[r2SCAN meta-GGA] Au4In4Sn3Sb (P1), neutral In vacancy (next to 4 Au, 3 In and 3 Sn), 36-atom cell: mean outward shift of the defect site's first shell of neighbours = -0.072 Å, largest shift of a host atom = 0.287 Å
[r2SCAN meta-GGA] Au₃TaSe₄ (P4̄3m), neutral Se-on-Au antisite (Se_Au), 32-atom cell: mean outward shift of the defect site's first shell of neighbours = 0.281 Å, largest shift of a host atom = 0.302 Å
[HSE06 hybrid DFT] HgZnSe₂ (P4̄m2), neutral Hg-on-Se antisite (Hg_Se), 32-atom cell: mean outward shift of the defect site's first shell of neighbours = 0.074 Å, largest shift of a host atom = 0.729 Å
[DFT (PBEsol)] V₅Pd₇ (C2/m), neutral Pd-on-vanadium antisite (Pd_V) (next to 8 Pd and 4 V), 36-atom cell: mean outward shift of the defect site's first shell of neighbours = 0.033 Å, largest shift of a host atom = 0.063 Å
[r2SCAN meta-GGA] Li₅Tl₂ (R3̄m), neutral Li vacancy defect (Vac_Li) (site 2 of 3), 28-atom cell: mean outward shift of the defect site's first shell of neighbours = -0.051 Å, largest shift of a host atom = 0.242 Å
[r2SCAN meta-GGA] MnAuCuAl (F-43m), neutral Al vacancy, 32-atom cell: mean outward shift of the defect site's first shell of neighbours = -0.050 Å, largest shift of a host atom = 0.067 Å
[r2SCAN meta-GGA] Ga₃BN₂As₂ (Cm), neutral Ga vacancy defect (Vac_Ga) (site 2 of 3), 32-atom cell (remark: doubtful: the result may have an error that comes from the set-up or the analysis): mean outward shift of the defect site's first shell of neighbours = 0.325 Å
[r2SCAN meta-GGA] V₄Mo₃ (R3̄m), neutral vanadium vacancy defect (Va_V) (site 2 of 2), 28-atom cell: mean outward shift of the defect site's first shell of neighbours = -0.020 Å, largest shift of a host atom = 0.099 Å
[r2SCAN meta-GGA] TaWMoP3 (Pmm2), neutral Ta vacancy (site 2 of 2), 48-atom cell: mean outward shift of the defect site's first shell of neighbours = -0.073 Å, largest shift of a host atom = 0.088 Å
[r2SCAN meta-GGA] Mg₃AgZn₈ (P3m1), neutral Mg vacancy defect (Vac_Mg) (next to 4 Mg and 12 Zn), 36-atom cell: mean outward shift of the defect site's first shell of neighbours = -0.035 Å, largest shift of a host atom = 0.129 Å
[r2SCAN meta-GGA] Li₂HgBr₄ (I4̄2m), neutral Li-on-Hg antisite (Li_Hg), 35-atom cell: mean outward shift of the defect site's first shell of neighbours = -0.153 Å, largest shift of a host atom = 0.224 Å
[r2SCAN meta-GGA] Ca₂Ir₃PdGe₄ (P4̄m2), neutral Pd-on-Ca antisite (Pd_Ca), 30-atom cell: mean outward shift of the defect site's first shell of neighbours = -0.033 Å, largest shift of a host atom = 0.317 Å
[r2SCAN meta-GGA] CoNiCu₃Al₅ (P4mm), neutral Al-on-Co antisite (Al_Co), 40-atom cell: mean outward shift of the defect site's first shell of neighbours = 0.111 Å, largest shift of a host atom = 0.131 Å
[r2SCAN meta-GGA] Ca₄ZnSn₂ (R3̄m), neutral Sn-on-Zn antisite (Sn_Zn), 28-atom cell: mean outward shift of the defect site's first shell of neighbours = 0.039 Å, largest shift of a host atom = 0.044 Å
[r2SCAN meta-GGA] In₇N₂P₂Sb₃ (R3m), neutral In vacancy defect (Vac_In) (site 1 of 7), 42-atom cell: mean outward shift of the defect site's first shell of neighbours = -0.487 Å, largest shift of a host atom = 0.535 Å
[r2SCAN+rVV10] Ge8SSe3Te4 (Pm), neutral S-on-Ge antisite (site 4 of 8), 32-atom cell: mean outward shift of the defect site's first shell of neighbours = 0.083 Å, largest shift of a host atom = 0.360 Å
[r2SCAN meta-GGA] In2Ga2AlN5 (I-4m2), neutral Ga-on-In antisite, 50-atom cell: mean outward shift of the defect site's first shell of neighbours = -0.160 Å, largest shift of a host atom = 0.163 Å
[r2SCAN+rVV10] TaW3SSe7 (Cm), neutral Se vacancy (site 6 of 7), 24-atom cell: mean outward shift of the defect site's first shell of neighbours = -0.055 Å
[r2SCAN meta-GGA] CrPd₂Au (P4/mmm), neutral Cr vacancy defect (Vac_Cr), 32-atom cell: mean outward shift of the defect site's first shell of neighbours = -0.013 Å, largest shift of a host atom = 0.042 Å
[r2SCAN meta-GGA] CaMg₂Zn₉ (C2/m), neutral Mg vacancy defect (Vac_Mg), 36-atom cell: mean outward shift of the defect site's first shell of neighbours = -0.031 Å, largest shift of a host atom = 0.101 Å
[r2SCAN meta-GGA] KNaPb2Br6 (R3), neutral Pb vacancy (site 2 of 2), 30-atom cell: mean outward shift of the defect site's first shell of neighbours = 0.061 Å, largest shift of a host atom = 1.899 Å
[r2SCAN meta-GGA] Y2VIr3 (R-3m), neutral Ir-on-V antisite, 24-atom cell (remark: doubtful: the result may have an error that comes from the set-up or the analysis): mean outward shift of the defect site's first shell of neighbours = 0.079 Å
[r2SCAN meta-GGA] Zr₃NbC₂N₂ (R3̄m), neutral Zr vacancy defect (Vac_Zr) (next to 3 C and 3 N), 32-atom cell: mean outward shift of the defect site's first shell of neighbours = 0.086 Å, largest shift of a host atom = 0.144 Å
[r2SCAN meta-GGA] V₂Al₃ (C2/m), neutral vanadium-on-Al antisite (14-fold site), 30-atom cell: mean outward shift of the defect site's first shell of neighbours = -0.023 Å, largest shift of a host atom = 0.106 Å